| crystal | symmetry | case | method | result |
|---|---|---|---|---|
| Cu5As2 | Ibam | - | r2SCAN | magnetic moment 0.00 μB/atom |
| ordered CdSe$_{0.2}$S$_{0.8}$ | R3m, no. 160 | - | a photodiode's simulation (drift-diffusion, with HSE06's gap and carriers and r²SCAN+rVV10's spectrum) | bandwidth-efficiency product (BEP) 0.00 GHz; QE at 850 nm 0.00 % |
| KU2P3O14 | Pbcn | - | r2SCAN | formation energy -2.79 eV atom⁻¹ |
| Sc3BiO | Pm-3m | (110) surface | r²SCAN+rVV10 | E$_{surf}$ 0.91 J/m² |